With r2SCAN + dilute-defect thermodynamics, we obtain for HfSi2 (#63) (Si-rich by 0.2 at.%) (remark: this method missed its lab check on diffusion in compounds; a lower path may exist) an effective activation energy at 300 °C of diffusion by the Hf vacancy, formation plus migration (along a) of 5.73 eV, an effective activation energy at 300 °C of diffusion by the Si antisite-vacancy pair, formation plus migration (along a) of 4.09 eV, an effective activation energy at 300 °C of diffusion by the divacancy, formation plus migration (along a) of 3.72 eV and an effective activation energy at 300 °C of diffusion by the Hf interstitial, formation plus migration (along a) of 8.26 eV. Calculations on HfSi (#62) (Hf-rich by 0.2 at.%) with r2SCAN + dilute-defect thermodynamics (remark: this method missed its lab check on diffusion in compounds; a lower path may exist) yield an effective activation energy at 300 °C of diffusion by the Hf vacancy, formation plus migration (along a) of 8.40 eV, an effective activation energy at 300 °C of diffusion by the Si antisite-vacancy pair, formation plus migration (along a) of 15.51 eV, an effective activation energy at 300 °C of diffusion by the divacancy, formation plus migration (along a) of 6.08 eV and an effective activation energy at 300 °C of diffusion by the Hf interstitial, formation plus migration (along a) of 7.83 eV.